Simulation summary

formula & space group & case & method & result \\
\hline
Ge3 O9 Sn2 Zr1 & Cmmm, no. 65 & - & r2SCAN meta-GGA & mass density 5.612 g/cm³; mean distance to the closest neighbouring atom 2.028 Å; a-axis length 5.747 Å; lattice constant b 17.68 Å; lattice constant c 4.021 Å; average distance from the Ge site to its 12 nearest neighbors 2.879 Å \\
C3 Hf3 Pb1 Sn1 & P3m1, no. 156 & at 6 GPa & DFT (PBEsol) & mass density 10.50 g/cm³; mean distance to the closest neighbouring atom 2.268 Å; average distance from the Pb site to its 7 nearest neighbors 3.205 Å \\
CsCl-type TiZn & - & +0.8% biaxial strain in the (001) plane & DFT (PBEsol) & mass density 6.282 g/cm³; mean distance to the closest neighbouring atom 2.689 Å; distance from zinc to the closest atom in its first coordination shell 2.689 Å; longest Zn bond length in the first coordination shell 2.689 Å \\
Ge1 Ru2 Sc2 Si1 & Pmn2_1, no. 31 & - & DFT (PBE) & mass density 6.559 g/cm³; mean distance to the closest neighbouring atom 2.566 Å; a-axis length 4.208 Å; lattice constant b 6.677 Å; lattice constant c 7.079 Å; average distance from the Sc site to its 16 nearest neighbors 3.100 Å \\